Calculated properties

At the rev-vdW-DF2//r²SCAN+rVV10 level, the reaction RuCpEt(CO)2 → Ru(C5H5)(CO)2* + Et* (RuCpEt(CO)2 = dicarbonyl(cyclopentadienyl)(ethyl)ruthenium) on pristine Mo(110) (1.12 nm² periodic slab model) (remark: not checked against measurements) shows a reaction energy with the products still adsorbed and the surface annealed, referenced to the separated reactants of -5.01 eV.
According to optB88-vdW//rev-vdW-DF2, the reaction cyclo[CH2CH2CH2CH2CH2]* → cyclo[CH2CH2CH2CH2CH]* + H* on Ru(0001) (remark: not checked against measurements) has a surface reaction energy ΔE, each adsorbate in its own cell of 0.04 eV.
According to rev-vdW-DF2//r²SCAN+rVV10, the reaction O-Hf(C5H5)(NMe2)2* → O-Hf(C5H5)(NMeCH2)* + HNMe2 (hydrogen transfer between ligands; following O-H* + HfCp(NMe2)3 → O-Hf(C5H5)(NMe2)2* + HNMe2; the grafted Hf is bonded to one O of the surface) on α-cristobalite SiO2(101) surface with a single-silanol density of 4.9 nm⁻² (1.63 nm² simulation cell) (remark: not checked against measurements) has a reaction energy to separated products at the most favourable site found of 1.83 eV and a reaction energy with products still adsorbed of 0.73 eV.